Computed values

CuZn15 (P-6m2) by r2SCAN → formation energy -0.02 eV/atom
InScCl6 (C2) by r²SCAN+rVV10 → formation energy -1.97 eV/atom
Al2ZnAu4Sr (R-3m) by r2SCAN → formation energy -0.48 eV/atom
Li2VWO6 (P1) by r²SCAN+U → formation energy -2.38 eV/atom
V3GeCN (P-3m1) by r2SCAN → formation energy -0.73 eV/atom
vacancy-ordered double perovskite Rb2HfCl6 (Fm-3m) by r²SCAN+rVV10 → formation energy -2.36 eV/atom
In3Au4Sr2 (Cmce) by r2SCAN → formation energy -0.61 eV/atom
LaAtBr (Cmcm) by r²SCAN+rVV10 → formation energy -1.71 eV/atom